compound & system & functional & remark & result \\
\hline
Ti(N(CH3)2)4 adsorbed on Al-terminated γ-TiAl(110) & - & rev-vdW-DF2 & this method missed its lab check & binding energy to the surface (negative if bound) -1.58 eV; formation energy w.r.t. Ti(s) + CH$_{4}$(g) + NH$_{3}$(g) + H$_{2}$(g) 4.22 eV \\
InGaZnO4 (R3m) with Zr on 25% of the Ga sites (3.1×10²¹ cm⁻³) & crystal with Ga and Zn in separate layers, periodic array of neutral dopants, at the undoped r2SCAN lattice, no spin-orbit coupling & r²SCAN & not checked against measurements & free-electron density normalized to the dopant density (n/N$_{dop}$) 1 \\
bare TiN(100) & C atom (bonded to 3 H and Si; one of 3 alike) of intact adsorbed trimethyl(pyrrolidino)silane, coverage 0.86 per nm² & RPBE ΔSCF on r²SCAN+rVV10 geometries & not checked against measurements; the hole is probably overscreened in this small cell & core-level C 1s binding-energy shift (relative to C bonded to 3 H and Si in gaseous SiMe3(NC4H8), after adding the adsorbate-free surface's work function) -1.40 eV \\
β-Si$_{3}$N$_{4}$(0001) functionalized with Si-H (6.0 nm⁻²) and NH (6.0 nm⁻²) & HfCl4 adsorbed, 1.50 nm² cell & transition-state theory on HSE06-D3(BJ)//r²SCAN+rVV10 & not checked against measurements & k$_{B}$ T² d ln k$_{des}$/dT for molecular desorption at 250 °C 0.78 eV; log10 of the rate coefficient for molecular desorption in s⁻¹ at 150 °C 7.0; log10 of the rate coefficient for molecular desorption in s⁻¹ at 250 °C 8.8; log10 of the rate coefficient for molecular desorption in s⁻¹ at 350 °C 10.0; log10 of the rate coefficient for molecular desorption in s⁻¹ at 450 °C 10.8 \\
a Si dangling bond (backed by two Si and one Ge) near the interface of HfO2/SiO2 on Si0.75Ge0.25(001) strained to Si & 0.4 Å into the Si0.75Ge0.25 from interface 1, the upper (001) face of Si0.75Ge0.25 against SiO2, total charge +1, reaction: Si-H + H in a bond of the channel → bare Si + H2 & HSE06 + transition-state theory with a kT/h prefactor & one path at one site in one model; the reactants have a lower arrangement; this method missed its lab check & log10 of the ZPE-corrected forward rate constant in s⁻¹ at 125 °C 3.1; log10 of the ZPE-corrected forward rate constant in s⁻¹ at 400 °C 7.4 \\
mono-H-terminated Si(100)-(2×1) (one H bonded to each dimer atom) & etch step (*Si)2(*SiH)Si(OH) + H2O(g) + H2O(g) → (*Si)(*SiH)Si(OH)2 + *SiH + H2O(g) (H2O breaking the Si-Si back bond, with a second H2O as the proton's relay), 1.18 nm² cell & r²SCAN+rVV10 & - & lower bound on the imaginary frequency of the transition state 602 cm⁻¹ \\
amorphous In-Ga-Zn oxide (In:Ga:Zn = 2:2:1) & In atom (bonded to 6 O at 2.04 to 2.50 Å), defect-free, quenched sample 8 & HSE06 on r²SCAN geometries & such values missed their lab check, which had only other elements; a learned potential made the glass & indium-115 quadrupolar coupling C_Q -310 MHz \\
Ru impurity at the bcc Mo Σ9 (114)[1-10] symmetric tilt GB & 1.19 solute atoms per nm² & RPBE & the same calculation in r2SCAN missed its lab check & ΔE$_{seg}$ of the lowest-energy segregation site vs. the most stable bulk Mo site (negative = favourable) -1.06 eV \\
amorphous Si$_{2}$N$_{2}$O surface carrying 1.7 × 10¹⁴ NH$_{2}$, 3.4 × 10¹⁴ OH and 3.4 × 10¹⁴ NH per cm² & band of the antisymmetric Si-N stretch of NH bonded to two Si (mixed with the Si-O stretch of OH bonded to Si; 2 modes per cell), 1.2 nm² cell & r²SCAN+rVV10 & such values missed their lab check in r2SCAN+rVV10; one small patch, and a learned potential made the glass & intensity-weighted band centre (harmonic) 920 cm⁻¹ \\
4H-SiC (P63mc) doped with nitrogen to 1.0×10²¹ cm⁻³ (2.08% of the silicon sites) & periodic array of neutral dopants, site beside 4 C (hexagonal), at the undoped r2SCAN lattice, site symmetry 3m, no spin-orbit coupling & HSE06 on r²SCAN geometries & not checked against measurements; another form is close in energy, and other methods may prefer it & theoretical mean energy of the second-lowest minority-spin impurity band in the gap (above the valence band edge) 2.85 eV; theoretical bottom of the second-lowest minority-spin impurity band in the gap (above the valence band edge) 2.84 eV; theoretical top of the second-lowest minority-spin impurity band in the gap (above the valence band edge) 2.90 eV; filling of the second-lowest minority-spin impurity band in the gap 0.0 %; share on N of the second-lowest minority-spin impurity band in the gap 27 %; contribution of the neighbors of N to the second-lowest minority-spin impurity band in the gap 32 % \\
Si(OH)$_{3}$–OSi(OH)$_{3}$ + H$_{3}$O⁺(aq) (Si–O acid hydrolysis, SiO$_{2}$ cluster model) & 4 further explicit waters, etchant at 1 mol/L, associative path & ωB97M-V/SMD//B3LYP-D4 & this method missed its lab check; probably too high, as the hydronium must stay beside the bond & largest free energy barrier at 25 °C measured from the reactants or any preceding minimum 80.9 kJ/mol; base-10 logarithm of the per-bond Eyring rate in s⁻¹ at 25 °C and an etchant concentration of 1 mol L⁻¹ -1.4; base-10 logarithm of the second-order rate constant per bond in L/(mol·s) from the Eyring equation at 25 °C and infinite dilution -1.4 \\
hydroxylated monoclinic HfO$_{2}$(-111) surface (2.3 terminal OH/nm², 2.3 bridging OH/nm²) & C atom (bonded to 3 H and C; one of 3 alike) of intact adsorbed AlEt3, coverage 0.76 per nm² & r²SCAN on r²SCAN+rVV10 geometries & a bond of the surface opens & ground-state Bader charge of C 0.00 e; Bader charge of C with the core hole (hole charge included) -1.08 e; Bader electrons gained by the adsorbate upon core-hole creation (overestimates the charge transfer) 0.11; spread of the C 1s initial-state shifts across like atoms (highest minus lowest) 0.36 eV \\